orthorhombic Ir<sub>6</sub>RuFe<sub>5</sub> in Immm by r²SCAN -> DOS(E<sub>F</sub>) 0.65 per eV per atom
orthorhombic In<sub>2</sub>PtSc<sub>3</sub> in Cmmm by r²SCAN -> DOS(E<sub>F</sub>) 0.62 per eV per atom
In2GaF6 in C2/m by r²SCAN -> DOS(E<sub>F</sub>) 0.055 per eV per atom
tetragonal Au<sub>6</sub>Mn in P4/mmm by r²SCAN -> DOS(E<sub>F</sub>) 0.31 per eV per atom
Y4Pt2O in P21/m by r²SCAN -> DOS(E<sub>F</sub>) 0.69 per eV per atom
tetragonal Bi<sub>4</sub>AgPt<sub>3</sub>Ba<sub>2</sub> in P-4m2 by r2SCAN+rVV10 -> DOS(E<sub>F</sub>) 0.42 per eV per atom
cubic RuTcHf<sub>2</sub> in Fm-3m by r²SCAN -> DOS(E<sub>F</sub>) 0.54 per eV per atom
Mg5InGa6 in Immm by r²SCAN -> DOS(E<sub>F</sub>) 0.34 per eV per atom
monoclinic MnMo<sub>3</sub>Nb<sub>6</sub> in P2<sub>1</sub>/m by r²SCAN -> DOS(E<sub>F</sub>) 0.77 per eV per atom
La2NbRh4As3 in P-4m2 by r²SCAN -> DOS(E<sub>F</sub>) 0.33 per eV per atom
rhombohedral tantalum disulfide (TaS<sub>2</sub>) in R-3m by r2SCAN+rVV10 -> DOS(E<sub>F</sub>) 0.46 per eV per atom
monoclinic MoWNb<sub>3</sub> in C2/m by r²SCAN -> DOS(E<sub>F</sub>) 0.73 per eV per atom